Simulation summary

* amorphous SiO2 with 4.1 F per nm², ligand transfer F* + AlCl3 → Cl* + AlFCl2, which hands Cl to a top Si atom (originally bonded to 3 O and 1 F), 1.45 nm² cell: RPBE//r2SCAN+rVV10 (remark: r2SCAN+rVV10 missed its lab check on barriers; a higher saddle may lie on the way; one patch of a glass that a learned potential made; the surface is metastable, as it has a lower form) barrier height measured from the adsorbed state 0.78 eV, ΔETS (relative to the separated reactants) 0.81 eV, ETS − E_products(ads) 0.55 eV, maximum energy climb along the path through desorption, from any state to a later one 0.81 eV
* decomposition of surface-bound BH2OC(CH3)(CHC(CH3)(O)) to adsorbed acetylacetonate and adsorbed BH2 on molybdenum (321), acac: acetylacetonate: harmonic transition-state theory on r2SCAN+rVV10//rev-vdW-DF2 (remark: the same calculation in rev-vdW-DF2 missed its lab check on barriers; a lower, chelated state may have been missed) log10 kf(200 °C) in s⁻¹ 8.0, log10 kf(300 °C) in s⁻¹ 8.9, log10 kf(400 °C) in s⁻¹ 9.5
* 6-atom Sn nanocluster on the Si(100)-(2×1) surface whose dimer atoms are each terminated by one H, most stable configuration found, no reaction with the surface: rev-vdW-DF2 (remark: the same calculation in r2SCAN+rVV10 missed its lab check; the intact adatom is only metastable) cluster binding energy per atom vs. separated adatoms on the surface (positive = bound) 1.61 eV
* Mo(NH3)Cp2 adsorbed on Mo/N-terminated β-Mo2N(001): rev-vdW-DF2 (remark: an adsorbate's ring lies on the surface, and has nearly left its metal) net QTAIM charge on the adsorbate -1.34 e, Δφ on adsorption at 1.62 nm² per adsorbate -0.97 eV, largest harmonic frequency of the adsorbed species 3420 cm⁻¹
* interstitial oxygen near the interface between amorphous Al2O3 and the underlying amorphous InGaZn4O7, 4.3 Å into the amorphous InGaZn4O7 from interface 1, bonded to 1 Ga + 1 In + 2 Zn at charge 0, bonded to 2 Al + 1 In + 1 Zn at charge -2: HISS (remark: one site in one model; a metastable level in HSE06; includes a wider rearrangement of the stack; not converged with the cell's size; its depth differs with its charge; the same calculation in HSE06 missed its lab check) ε(-1/-2) − E_VBM, a-InGaZn4O7 1.16 eV
* activated complex in the gas-phase protolytic reaction between Hf(CH3O)I3 and CH3OH that yields Hf(CH3O)2I2 and HI, singlet-state reaction: ωB97X-D3(BJ) distance between the H and I atoms of the bond being made 1.70 Å, Mayer bond order of the forming H-I bond 0.79
* cubic TaN(100) from a bare start, with 5.2 N per nm² substituted, each by 2 O, removal of one surface atom as NO(g), simulation cell with a 0.77 nm² cross-section parallel to the surface: r2SCAN+rVV10 (remark: not checked against measurements; a rebuilt layer, which a real surface needn't reach; an upper bound; r2SCAN+rVV10's magnetism here may be an artefact; the slab may be too thin; the starting surface has a lower form) removal energy at the easiest site found, with any ligands taken from the surface 8.86 eV
* amorphous indium zinc oxide with an atomic In:Zn ratio of 2:1, In atom (bonded to 5 O; 2.60 Å from the defect) at an O vacancy holding two H (charge +2; as one H on metal and a hydroxyl; the missing O was bonded to 4 In; nearest metals In at 2.1 Å, In at 2.3 Å, In at 2.3 Å, In at 2.7 Å and Zn at 3.7 Å): r2SCAN (remark: not checked against measurements; a learned potential made the glass; without the cell's charged background, about 0.2 eV higher per unit of positive charge; with the core hole its sign may differ) initial-state ΔBE(In 1s) vs. the In mean in the defect-free film 0.15 eV, initial-state In 1s core-level binding energy shift relative to the same atom in the defect-free structure 0.24 eV